Calculated properties

* additional rhodium atom in the amorphous CaMgSi₂O₆ matrix, Fermi energy at midgap: PBEsol on r2SCAN geometries (remark: not checked against measurements; a learned potential made the glass; this method may prefer other sites) charge state with the lowest formation energy 1 e
* N on O's site with added F near the interface of amorphous SiO₂ on amorphous InGaZnO₄ (model 2), at a depth of 1.5 Å in amorphous InGaZnO₄ from interface 1: DFT-r2SCAN (remark: one site in one model; the glass itself may hold the carrier; includes a wider rearrangement of the stack; the same calculation in HSE06 missed its lab check) 0/-1 trap level above the valence band edge of amorphous InGaZnO₄ 1.25 eV
* wurtzite-structure ZnO with 25% of its cation sites occupied by Be, (0001) film, +2% biaxial strain, Zn₃₆Be₁₂O₄₈ SQS cell, homogeneous polarization switching via the h-BN-like structure: HSE06 on r2SCAN+rVV10 geometries (remark: not checked against measurements) ferroelectric switching barrier 187.0 meV per formula unit
* N₂H₄(ads) → NH₂NH(ads) + H(ads) on MeCp-covered Ir(211) (1.6 MeCp/nm²), slab cell with a surface area of 1.82 nm²: harmonic transition-state theory on rev-vdW-DF2 (remark: this method missed its lab check on clean surfaces' barriers; any barrier to entering the layer is left out) log10(reaction probability per collision from the gas) at 300 °C, site blocking by the layer ignored 0.0